Compound  System  Functional  Remark  E(+1/0) − EV, with EV of amorphous InGaZnO4 [eV]
Al_Ga+F near the a-SiO2/a-InGaZnO4 interface (model 2)  6.4 Å into the a-InGaZnO4 from interface 1  HISS  one site in one model; a metastable level in HSE06; the passivant doesn't stay bonded at the defect; includes a wider rearrangement of the stack; its depth differs with its charge; the same calculation in HSE06 missed its lab check  2.48